DFT results

1. regular O site near the interface between amorphous InGaZnO4 and amorphous SiO2 on top of it, model 2, 6.4 Å into the amorphous InGaZnO4 from interface 2, total charge +1, reaction: O-H → H on another O, sought towards the channel's middle: HSE06 hybrid DFT (remark: one path at one site in one model; may include a change elsewhere in the stack; the products have a lower arrangement; not checked against measurements) back-reaction barrier, Eb,rev 0.59 eV, reaction energy, ΔE -0.46 eV
2. SiO2/Si(001), Si dangling bond (backed by three Si, a model of the Pb1 centre) near the interface, 0.6 Å into the Si from interface 2, total charge 0, reaction: Si-H + H2O → Si-OH + H2: r2SCAN meta-GGA (remark: one path at one site in one model; the products have a lower arrangement; not checked against measurements) back-reaction barrier, Eb,rev 1.55 eV, reaction energy, ΔE -0.04 eV
3. Si(110) surface with all other surface sites capped by H, reaction GeH3* + H* → GeH2* + H2(g) (elimination from an adsorbed fragment; the group's H leaves with the other site's H) at two bonded surface atoms (Ge-GeH3 and Ge-H), 1.25 nm² supercell: HSE06-D3(BJ)//r2SCAN+rVV10 with a ωB97M-V cluster correction (remark: not checked against measurements; may be too high, as the path was followed without spin; the path's product lies well above the lowest) reverse reaction barrier relative to the adsorbed product state 0.37 eV
4. Si dangling bond back-bonded to three Si atoms near the interface of a Si(001)/SiO2/HfO2 stack, 0.4 Å into the Si from interface 1, the upper (001) face of Si against SiO2, total charge 0, reaction: Si-H → bare Si + H in a nearby bond: HSE06 hybrid DFT (remark: one path at one site in one model; the products have a lower arrangement; this method missed its lab check) back-reaction barrier, Eb,rev 0.70 eV, reaction energy, ΔE 1.83 eV
5. ordinary Si–O bond in the vicinity of the interface of amorphous HfO2 on amorphous SiO2, 1.3 Å into the amorphous SiO2 from interface 1, total charge 0, reaction: Si-O + HF → Si-F + H-O: r2SCAN meta-GGA (remark: one path at one site in one model; an end point may not be fully relaxed; more than one step, with one saddle converged; not checked against measurements) back-reaction barrier, Eb,rev 0.12 eV
6. nitrogen vacancy near the Al2O3/Al0.25Ga0.75N(0001) interface, 1.5 Å into the Al0.25Ga0.75N from interface 1, the Ga face, (0001), of Al0.25Ga0.75N against Al2O3, total charge +1, reaction: the N vacancy + H2 → 2 H on its cations: HSE06 hybrid DFT (remark: one path at one site in one model; the H2 is bound to the site; not checked against measurements) back-reaction barrier, Eb,rev 1.76 eV
7. H-covered diamond(111), reaction H* + H* → H2(g) (recombinative desorption) at two neighbouring top atoms (C-H and C-H), cell area 0.88 nm²: rev-vdW-DF2//r2SCAN+rVV10 (remark: r2SCAN+rVV10 missed its lab check on barriers; a spin crossing wasn't calculated; a structure isn't fully relaxed; its electronic state is in doubt) reverse barrier height measured from the adsorbed product state -0.15 eV
8. chlorinated α-Al2O3(0001), with 5.1 terminal Cl and 5.1 bridging OH per nm², etch step *AlCl + *OH + HCl(g) → *AlCl-Cl + H2O(g) (HCl turning OH into H2O), 1.37 nm² supercell: ωB97M-V//r2SCAN+rVV10 (remark: not checked against measurements; the product is barely a minimum) activation energy of the reverse reaction, measured from the adsorbed products 0.02 eV
9. F/H-terminated AlN(10-10) (one F per surface Al, one H per surface N), etch step *AlF + *N + HF(g) + HF(g) → *AlF-F + *N-H + HF(g) (HF splitting its H-F bond over AlF and N, with a second HF as the proton's relay), cell area 0.93 nm²: RPBE//r2SCAN+rVV10 (remark: not checked against measurements; a higher saddle may lie on the way; the saddle covers only a later part of the step; the saddle covers only part of the step) energy barrier for the reverse reaction, starting from an intermediate 1.07 eV
10. threefold-coordinated In atom (two As neighbors, one O neighbor, one dangling bond) near the HfO2/In-terminated InAs(001) interface, 0.3 Å into the InAs from interface 1, the upper cation-terminated (001) face of InAs against HfO2, total charge 0, reaction: In• + HF → In-F + H: HSE06 hybrid DFT (remark: one path at one site in one model; the released atom ends up bonded, not free; not checked against measurements) back-reaction barrier, Eb,rev 0.85 eV
11. regular Al-O bond near the interface of amorphous Al2O3 on β-Ga2O3(-201), 1.7 Å into the amorphous Al2O3 from interface 1, total charge 0, reaction: among the atoms of Al-O + H2, a step that breaks Al-O and forms Al-H: r2SCAN+rVV10 (remark: one path at one site in one model; a more direct path may be much lower; an end point may not be fully relaxed; not checked against measurements) back-reaction barrier, Eb,rev 0.38 eV
12. amorphous SiO2 with a surface F coverage of 4.1 nm⁻², etch step (*O)SiF3 + HF(g) + NH3(g) → *OH + NH3(g) + SiF4(g) (HF breaking the last Si-O back bond, with NH3 as the proton's relay; once the site has reacted with 1 HF), four-coordinate Si site, Si-F = 1.56/1.57/1.57 Å and Si-O = 1.61 Å in the initial state, 1.61 Å bond dissociates, 1.45 nm² periodic cell: r2SCAN+rVV10 (remark: this method missed its lab check on barriers; a barrierless path may exist; a higher saddle may lie on the way; one patch of a glass that a learned potential made; one site of one small amorphous model; the saddle covers only a later part of the step; the saddle covers only part of the step; the surface is metastable, as it has a lower form) activation energy of the reverse reaction starting from the adsorbed products 0.11 eV
13. O vacancy near the interface of SiO2 on relaxed Si0.25Ge0.75(001), 0.1 Å into the Si0.25Ge0.75 from interface 1, total charge 0, reaction: Si-Si + H2 → Si-H + H-Si: HISS (remark: one path at one site in one model; not checked against measurements) back-reaction barrier, Eb,rev 1.98 eV
14. host-network oxygen near the interface of a-In3GaZn2O8 covered by a-Al2O3, 6.8 Å into the amorphous In3GaZn2O8 from interface 1, total charge +1, reaction: O-H → H on another O, sought towards the channel's middle: HISS (remark: one path at one site in one model; the products have a lower arrangement; not checked against measurements) back-reaction barrier, Eb,rev 0.15 eV
15. Ge•(Si₂Ge) dangling bond near the relaxed Si0.5Ge0.5(001)/SiO2 boundary, 0.9 Å into the Si0.5Ge0.5 from interface 1, total charge 0, reaction: Ge• + H2O → Ge-OH + H: HSE06 hybrid DFT (remark: one path at one site in one model; the released atom ends up bonded, not free; the products have a lower arrangement; not checked against measurements) back-reaction barrier, Eb,rev 0.42 eV, reaction energy, ΔE 0.62 eV
16. fluorinated monoclinic ZrO2(-111), with 18.0 F per nm², etch step *ZrF4 + HF(g) → *ZrF4-F + H (on 1 O) (HF splitting its H-F bond), at a site with one Zr that starts bonded to O at 1.97, O at 1.99, O at 2.24, F at 2.02, F at 2.07, F at 2.16 and F at 2.36 Å, 1.33 nm² cell: HSE06-D3(BJ)//r2SCAN+rVV10 (remark: not checked against measurements; the product is barely a minimum; the surface is metastable, as it has a lower form) back-reaction barrier 0.03 eV
17. three-coordinated Si defect (2 × Si, 1 × O neighbors) near the interface of Si(001) with HfO2, 0.6 Å into the Si from interface 2, the lower (001) face of Si against HfO2, total charge +1, reaction: Si-H + H on an anion → bare Si + H2: HISS (remark: one path at one site in one model; the same calculation in HSE06 missed its lab check) back-reaction barrier, Eb,rev 0.12 eV
18. bare (10-10)-oriented GaN substrate, etch step (*N)2(*NCl)GaCl → the surface without it + GaCl(g) (GaCl leaving; once the site has reacted with 1 Cl2), cell area 0.99 nm²: rev-vdW-DF2//r2SCAN+rVV10 (remark: not checked against measurements; a spin crossing wasn't calculated; it's only for a move to another site; the product is barely a minimum; the saddle may be that of another motion) activation energy of the reverse reaction starting from the adsorbed products 0.02 eV
19. dangling bond on an As atom back-bonded to one As, one Ga and one In, near the interface between Al2O3 and In0.5Ga0.5As(001) terminated by As, 1.4 Å into the In0.5Ga0.5As from interface 2, the lower As-terminated (001) face of In0.5Ga0.5As against Al2O3, total charge 0, reaction: As• + H2 → As-H + H: RPBE (remark: one path at one site in one model; a route with other bond changes is lower; the released atom ends up bonded, not free; the end was held apart, and is no minimum; a doubtful saddle; no saddle lies above both ends; not checked against measurements) back-reaction barrier, Eb,rev 0.00 eV
20. oxygen vacancy near the a-Al2O3/a-InGa3Zn2O8 interface, 0.8 Å into the amorphous InGa3Zn2O8 from interface 2, total charge 0, reaction: the O vacancy + H2 → 2 H on its cations: RPBE (remark: one path at one site in one model; not checked against measurements) back-reaction barrier, Eb,rev 1.20 eV
21. bare (100)-oriented MgO substrate, etch step *OH + *OH → *O + H2O(g) (H2O forming from OH and a neighbouring OH; once the site has reacted with 2 HCl), cell area 1.41 nm²: r2SCAN+rVV10 (remark: not checked against measurements; a higher saddle may lie on the way; the initial surface may have a lower form; the saddle covers only a later part of the step; the saddle covers only part of the step) activation energy of the reverse reaction starting from the adsorbed products 0.35 eV
22. pristine GaAs(001) c(4×4)β, reaction PH3(g) → PH2* + H* (dissociative adsorption) at the two atoms of one dimer (bare As and bare As), central member of a block of dimers, supercell area 1.28 nm²: r2SCAN+rVV10 (remark: this method missed its lab check on barriers; other bonds change too) reverse barrier height Eb,rev 0.59 eV
23. SiO2 on Si0.75Ge0.25(001) strained to Si, Si dangling bond (backed by two Si and one Ge, a centre of the Pb family) near the interface, 0.9 Å into the Si0.75Ge0.25 from interface 1, total charge +1, reaction: Si-H + H in a bond of the channel → bare Si + H2: HISS (remark: one path at one site in one model; the same calculation in HSE06 missed its lab check) back-reaction barrier, Eb,rev 0.62 eV
24. Ge(100)-(2×1), with one OH and one H on each dimer, and every OH on the same side of the row, reaction O-H* + SiH3(NiPr2) → O-SiH3* + HNiPr2 (first ligand exchange), 1.28 nm² cell: ωB97M-V//r2SCAN+rVV10 with a CCSD(T) cluster correction (remark: r2SCAN+rVV10 missed its lab check on barriers; a higher saddle may lie on the way; the by-product is still bonded) reverse reaction barrier relative to the adsorbed product state 0.40 eV